DFT results

## clean Rh(111) surface, N atom (bonded to 2 C and Sn; one of 2 alike) of intact adsorbed Sn(NMe2)4, at a coverage of 1.01/nm²
PBEsol ΔSCF on r²SCAN+rVV10 geometries results
remark: not checked against measurements; partly dissociated, with a bond stretched by over 18%; at best metastable, as a reacted form is lower
N 1s core-electron binding energy shift (ΔCEBE) relative to N attached to 2 C and one Sn in gaseous TDMASn, corrected by adding the work function of the surface without adsorbates: -0.93 eV

## TiN(100) (clean surface), N atom (bonded to H and 2 C) of intact adsorbed imidazole, at a coverage of 0.86/nm²
r²SCAN ΔSCF on r²SCAN+rVV10 geometries results
remark: not checked against measurements; the hole is probably overscreened in this small cell; a charge-transfer final state, so the main line may lie higher
core-level N 1s binding-energy shift (relative to N bonded to H and 2 C in gaseous imidazole, after adding the adsorbate-free surface's work function): -2.06 eV
final-state (screening) part of the N 1s shift (relative to N bonded to H and 2 C in gaseous imidazole, after adding the adsorbate-free surface's work function): -3.24 eV

## β-trisilicon tetranitride in P63/m, no. 176, Au(Si) center, charge -1, atom: N with 2 Si at 1.67 to 1.69 Å and 1 Au at 1.97 Å, 2.0 Å from the defect
r²SCAN ΔSCF results
remark: such values missed their lab check; the ground state's spin is unsure
N 1s core-level shift relative to the same site in the perfect crystal: -1.19 eV
ΔEB(N 1s) relative to the perfect-crystal N site average: -1.49 eV
N 1s initial-state CLS vs. the equivalent site in defect-free bulk: -0.49 eV
screening contribution to the N 1s binding-energy shift with respect to the corresponding site in the pristine crystal: -0.70 eV

## clean Ru(0001) surface, N atom (bonded to 2 C and Ti, and to Ru of the surface; one of 3 alike) of intact adsorbed Ti(NMe2)4, at a coverage of 0.99/nm²
RPBE ΔSCF on r²SCAN+rVV10 geometries results
remark: not checked against measurements
N 1s binding energy shift with respect to N bound to 2 C and one Ti in gas-phase TDMAT (work function of the adsorbate-free surface added): 0.75 eV

## SiO2 on Si3N4, N atom (bonded to 1 H at 1.03 Å and 3 Si at 1.81 to 2.06 Å; 4.8 Å from the defect's centre; 3.2 Å into the amorphous Si3N4 from the interface) at an N vacancy (charge +1; 5.8 Å into the amorphous Si3N4 from the interface) in a stack
r²SCAN ΔSCF on HSE06 geometries results
remark: atoms' shifts narrowly missed their lab check; one small model of the interface; atoms move off their sites
nitrogen 1s binding energy minus its average over the interior of the amorphous Si3N4 lacking the defect: 2.50 eV

## wurtzite gallium mononitride in P63mc, no. 186, O(N)-H(i) complex, charge 0, atom: N with 4 Ga at 1.92 to 1.96 Å, 2.4 Å from the defect
PBEsol ΔSCF on r²SCAN geometries results
remark: such values missed their lab check
N 1s BE shift vs. pristine crystal: -0.26 eV

## Si3N4 on the polar faces of GaN, N atom (bonded to 2 Si at 1.73 to 1.75 Å and 1 Ga at 1.94 Å; 3.1 Å from the defect's centre; 1.2 Å into the amorphous Si3N4 from the interface at the Ga face (0001) of GaN) at an N vacancy (charge -1; 1.4 Å into the GaN from the interface at the Ga face (0001) of GaN) in a stack
HSE06 ΔSCF results
remark: atoms' shifts narrowly missed their lab check; one small model of the interface; includes this model's interface dipole
N 1s CLS vs. the mean BE in the defect-free GaN interior: -0.87 eV

## bare GaAs(110), N atom (in C2H6N; bonded to 2 C, and to Ga of the surface) of the adsorbed product of the step SiMe3(NMe2) → SiMe3* + NMe2*, coverage 0.74 per nm²
HSE06 ΔSCF on r²SCAN+rVV10 geometries results
remark: not checked against measurements; the product may have lower forms
binding-energy offset of the N 1s XPS peak from that of N bonded to 2 C and one Si in gas-phase N-(trimethylsilyl)dimethylamine: -1.73 eV

## Al0.25Ga0.75N/Si3N4 heterostructure formed on the polar surfaces of Al0.25Ga0.75N, N atom (bonded to 1 N at 1.61 Å and 3 Si at 1.74 to 1.99 Å; 1.6 Å from the defect's centre; 4.7 Å into the amorphous Si3N4 from the interface at the metal face (0001) of Al0.25Ga0.75N) at an N dangling bond (backed by two Si) (charge +1; 3.5 Å into the amorphous Si3N4 from the interface at the metal face (0001) of Al0.25Ga0.75N) in a stack
HSE06 ΔSCF results
remark: atoms' shifts narrowly missed their lab check; one small model of the interface
defect-induced shift in the N 1s binding energy of the same atom: 2.87 eV

## low quartz (silicon(IV) oxide), C(Si)-N(O) complex, charge -1, atom: N with 1 C at 1.32 Å and 1 Si at 1.63 Å, part of the defect
HSE06 ΔSCF on r²SCAN geometries results
remark: such values missed their lab check
ΔEB(N 1s) relative to N_O (q = -1): 0.80 eV

## clean Cu(111) surface, N atom (in C2H6N; bonded to 2 C, and to 2 Cu of the surface) of the adsorbed product of the step SiMe3* → SiMe2* + Me* (earlier: SiMe3(NMe2) dissociates at its bond to NMe2), at a coverage of 1.14/nm²
r²SCAN ΔSCF on r²SCAN+rVV10 geometries results
remark: not checked against measurements; the product may have lower forms
shift in nitrogen 1s binding energy, after adding the work function of the surface without adsorbate, from that of N bonded to 2 C and one Si in N,N-dimethyltrimethylsilylamine vapour: -1.21 eV
initial-state term of the nitrogen 1s core-level shift (CLS) after adding the adsorbate-free surface's work function, taking nitrogen bonded to 2 C and Si in an isolated (CH₃)₃SiN(CH₃)₂ molecule as zero: 1.92 eV
N 1s binding energy shift due to final-state screening (reference: nitrogen attached to 2 C and one Si in an isolated SiMe3(NMe2) molecule, after addition of the work function of the surface without adsorbate): -3.13 eV

## bare C54-TiSi2(001), N atom (bonded to 2 H and C, and to Ti of the surface) of intact adsorbed aniline, coverage 0.64 per nm²
PBEsol ΔSCF on r²SCAN+rVV10 geometries results
remark: not checked against measurements; the thin slab distorts; the surface is metastable, as it has a lower form; a bond of the surface opens
core-level N 1s binding-energy shift (relative to N bonded to 2 H and C in gaseous aniline, after adding the adsorbate-free surface's work function): -0.61 eV

## c-diindium trioxide, N(O)-Zr(In) complex, charge 0, on the In site with 6 O at 2.13 to 2.23 Å, atom: N with 1 Zr at 2.07 Å and 3 In at 2.13 to 2.21 Å, part of the defect
r²SCAN ΔSCF results
remark: such values missed their lab check
ΔEB(N 1s) relative to N_O (q = -1): 0.45 eV
initial-state N 1s binding-energy shift with respect to the N_O defect with charge -1: 0.35 eV
core-hole screening contribution to the N 1s binding-energy shift with respect to substitutional N_O with charge -1: 0.10 eV

## TiN(001)/a-HfO2/TiN(001) stack with 5.2 extra O atoms per nm², N atom (bonded to 1 N at 1.38 Å and 3 Ti at 2.10 to 2.25 Å; bonded to the added N; in the electrode's outer plane) at interstitial N (1.2 Å outside the electrode's outer plane) in a stack
PBEsol ΔSCF on r²SCAN geometries results
remark: atoms' shifts narrowly missed their lab check; one small model of the interface; the stack has a lower, rebuilt form; includes a wider rearrangement of the stack
defect-induced shift in the N 1s binding energy of the same atom: 1.32 eV
N 1s core-level shift in the initial-state approximation, with respect to the same atom in the absence of the defect: 1.16 eV
final-state (screening) contribution to the N 1s binding energy shift relative to the same atom in the defect-free structure: 0.16 eV

## wurtzite aluminium nitride, Al(i) center, charge +1, atom: N with 5 Al at 1.91 to 2.13 Å, 1.9 Å from the defect
HSE06 ΔSCF on r²SCAN geometries results
remark: such values missed their lab check
N 1s BE shift vs. pristine crystal: 1.32 eV

## clean Ir(111) surface, N atom (bonded to 2 C and Ta; N-C 1.45 Å, N-Ta 2.08 Å) of intact adsorbed Ta(NMe2)5, at a coverage of 0.98/nm²
PBEsol ΔSCF on r²SCAN+rVV10 geometries results
remark: not checked against measurements; partly dissociated, with a bond stretched by over 18%; the hole is probably overscreened in this small cell; a charge-transfer final state, so the main line may lie higher
core-level N 1s binding-energy shift (relative to N bonded to 2 C and Ta in gaseous Ta(NMe2)5, 1.45, 1.45 and 2.04 Å from its heavy neighbours, after adding the adsorbate-free surface's work function): 0.51 eV

## bare cubic TaN(100), distorted, N atom (bonded to N, and to Ta of the surface) of intact adsorbed N2O, coverage 0.65 per nm²
RPBE ΔSCF on r²SCAN+rVV10 geometries results
remark: not checked against measurements; the thin slab distorts; the surface is metastable, as it has a lower form; the slab is probably too thin, so it may be 0.4 eV off; at best metastable, as a reacted form is lower
ΔEB(N 1s) vs. N bonded to N in N2O(g), Φ of the adsorbate-free surface added: -7.90 eV

## hydroxylated monoclinic HfO2 (-111) facet with 2.3 terminal OH and 2.3 μ-OH groups per nm², N atom (bonded to 2 H and C, and to Hf of the surface) of intact adsorbed (3-aminopropyl)triethoxysilane, at a coverage of 0.76/nm²
r²SCAN ΔSCF on r²SCAN+rVV10 geometries results
remark: not checked against measurements; partly dissociated, with a bond stretched by over 18%; a bond of the surface opens
core-level N 1s binding-energy shift (relative to N bonded to 2 H and C in gaseous APTES): 0.40 eV
initial-state part of the N 1s shift (relative to N bonded to 2 H and C in gaseous APTES): 1.97 eV
final-state (screening) part of the N 1s shift (relative to N bonded to 2 H and C in gaseous APTES): -1.57 eV

## diamond cubic elemental silicon, In(Si)-N(Si) complex, charge 0, atom: N with 3 Si at 1.91 to 1.92 Å and 1 In at 2.51 Å, part of the defect
PBEsol ΔSCF on r²SCAN geometries results
remark: such values missed their lab check; one k-point can split like atoms by about 0.3 eV
ΔEB(N 1s) relative to N_Si (q = -1): 1.09 eV

## amorphous Al2O3 with 7.2 OH per nm², N atom (bonded to 2 H and C, and to Al of the surface) of intact adsorbed tBuNH2, coverage 0.90 per nm²
PBEsol ΔSCF on r²SCAN+rVV10 geometries results
remark: not checked against measurements; one small patch, and a learned potential made the glass; the surface is metastable, as it has a lower form
core-level N 1s binding-energy shift (relative to N bonded to 2 H and C in gaseous tBuNH2): 1.07 eV

## clean W(110) surface, N atom (in C8H23N4Zr; bonded to 2 C and Zr, and to W of the surface; one of 2 alike) of reacted Zr(NMe2)4 (split into C8H23N4Zr (on W) and H (on W)), at a coverage of 0.88/nm²
r²SCAN ΔSCF on r²SCAN+rVV10 geometries results
remark: not checked against measurements; other products may be lower
N 1s XPS chemical shift vs. N bonded to 2 C and Zr in gas-phase Zr[N(CH3)2]4 (adsorbate-free surface work function added): 0.71 eV
initial-state part of the N 1s shift (relative to N bonded to 2 C and Zr in gaseous Zr(NMe2)4, after adding the adsorbate-free surface's work function): 2.87 eV
final-state (screening) part of the N 1s shift (relative to N bonded to 2 C and Zr in gaseous Zr(NMe2)4, after adding the adsorbate-free surface's work function): -2.16 eV

## a-HfO2/a-SiO2 MIM structure (TiN(001) electrodes, added O dose of 1.7 × 10¹⁴ atoms/cm²), N atom (bonded to 6 Ti at 1.91 to 2.47 Å; 2.2 Å from the defect's centre; 1.8 Å into the electrode from the electrode's outer plane against the amorphous HfO2) at interstitial O (3.2 Å into the electrode from the electrode's outer plane against the amorphous HfO2) in a stack
PBEsol ΔSCF on r²SCAN geometries results
remark: atoms' shifts narrowly missed their lab check; one small model of the interface
defect-induced shift in the N 1s binding energy of the same atom: -0.67 eV
N 1s core-level shift in the initial-state approximation, with respect to the same atom in the absence of the defect: -0.46 eV
final-state (screening) contribution to the N 1s binding energy shift relative to the same atom in the defect-free structure: -0.21 eV

## bare Al(111), N atom (bonded to 2 H and C, and to Al of the surface) of intact adsorbed aniline, coverage 0.91 per nm²
PBEsol ΔSCF on r²SCAN+rVV10 geometries results
remark: not checked against measurements
core-level N 1s binding-energy shift (relative to N bonded to 2 H and C in gaseous aniline, after adding the adsorbate-free surface's work function): -0.41 eV

## BN in F-43m, Zn on B's site, charge -1, atom: N with 3 B at 1.50 Å and 1 Zn at 1.82 Å, 1.8 Å from the defect
HSE06 ΔSCF on r²SCAN geometries results
remark: such values missed their lab check
N 1s BE shift vs. pristine crystal: -1.79 eV

## clean Mo(110) surface, N atom (bonded to 3 C, and to Mo of the surface) of intact adsorbed NEt3, at a coverage of 0.89/nm²
RPBE ΔSCF on r²SCAN+rVV10 geometries results
remark: not checked against measurements
core-level N 1s binding-energy shift (relative to N bonded to 3 C in gaseous NEt3, after adding the adsorbate-free surface's work function): 0.41 eV

## RuAl(110) (clean surface), N atom (bonded to 3 C and Al) of intact adsorbed AlH3(NMe3), at a coverage of 1.00/nm²
PBEsol ΔSCF on r²SCAN+rVV10 geometries results
remark: not checked against measurements; partly dissociated, with a bond stretched by over 18%; the hole is probably overscreened in this small cell
core-level N 1s binding-energy shift (relative to N bonded to 3 C and Al in gaseous AlH3(NMe3), after adding the adsorbate-free surface's work function): -0.78 eV

## bare NiAl(110), N atom (bonded to 2 C and Hf, and to Al of the surface) of intact adsorbed HfCp(NMe2)3, coverage 1.08 per nm²
PBEsol ΔSCF on r²SCAN+rVV10 geometries results
remark: not checked against measurements; the hole is probably overscreened in this small cell
N 1s core-level shift (CLS) referenced to N with 2 C and one Hf as bonded neighbors in the free CpHf(NMe2)3 molecule, corrected by adding the work function of the adsorbate-free surface: 0.57 eV

## Si3N4 on Si(001), N atom (bonded to 3 Si at 1.68 to 1.87 Å; 0.0 Å from the defect's centre; 0.7 Å into the Si from the interface) at an N dangling bond (backed by two Si) (charge +1; 0.7 Å into the Si from the interface) in a stack
HSE06 ΔSCF results
remark: atoms' shifts narrowly missed their lab check; one small model of the interface
defect-induced shift in the N 1s binding energy of the same atom: 0.20 eV

## pristine am-InGaZnO4 surface, N atom (in C6H15InN; bonded to 3 C and In) of reacted (3-dimethylaminopropyl)dimethylindium (split into C6H15InN (on O) and CH3 (on In)), at a coverage of 0.86/nm²
PBEsol ΔSCF on r²SCAN+rVV10 geometries results
remark: not checked against measurements; one small patch, and a learned potential made the glass; other products may be lower
core-level N 1s binding-energy shift (relative to N bonded to 3 C and In in gaseous InMe2(dmp)): 0.18 eV

## anatase titanium(IV) oxide, F(O)-N(O) complex, charge 0, atom: N with 3 Ti at 1.89 to 1.92 Å, part of the defect
HSE06 ΔSCF on r²SCAN geometries results
remark: such values missed their lab check
ΔEB(N 1s) relative to N_O (q = -1): 0.14 eV

## Al2O3 on GaN(0001), N atom (bonded to 3 Ga at 1.93 to 1.97 Å and 1 Al at 1.98 Å; 3.5 Å from the defect's centre; 0.8 Å into the GaN from the interface at the N face (000-1) of GaN) at interstitial H (charge +1; 2.3 Å into the GaN from the interface at the N face (000-1) of GaN) in a stack
PBEsol ΔSCF on HSE06 geometries results
remark: atoms' shifts narrowly missed their lab check; one small model of the interface; the glass has partly ordered
N 1s CLS vs. the mean BE in the defect-free GaN interior: 0.38 eV
initial-state N 1s CLS vs. the mean line of the defect-free GaN interior: 0.25 eV
N 1s CLS, final-state term (zero at the mean line inside defect-free GaN): 0.13 eV

## (001) silicon with a nitrided SiO2 dielectric, N atom (bonded to 3 Si at 1.74 to 1.79 Å; 3.2 Å from the defect's centre; 2.1 Å into the amorphous SiO2 from the interface) at a Si dangling bond (backed by three Si, a centre of the Pb family) (charge -1; 1.0 Å into the Si from the interface) in a stack
PBEsol ΔSCF on HSE06 geometries results
remark: atoms' shifts narrowly missed their lab check; one small model of the interface
defect-induced shift in the N 1s binding energy of the same atom: -0.67 eV
N 1s core-level shift in the initial-state approximation, with respect to the same atom in the absence of the defect: -0.58 eV
final-state (screening) contribution to the N 1s binding energy shift relative to the same atom in the defect-free structure: -0.09 eV